Within r2SCAN ΔSCF, a vacancy of O next to a vacancy of Y in cubic Y2O3 (Ia-3) (charge -1, on the Y site with 6 O at 2.25 to 2.33 Å, atom: Y with 5 O at 2.14 to 2.28 Å, 2.5 Å from the defect) (remark: such values missed their lab check, which had only other elements) is found to have an Y 3d core-level shift relative to the same site in the perfect crystal of 0.18 eV, an Y 3d core-level binding energy shift relative to the average over Y sites in the perfect crystal of 0.16 eV, an Y 3d initial-state CLS vs. the equivalent site in defect-free bulk of 0.20 eV and a screening contribution to the Y 3d binding-energy shift with respect to the corresponding site in the pristine crystal of -0.02 eV.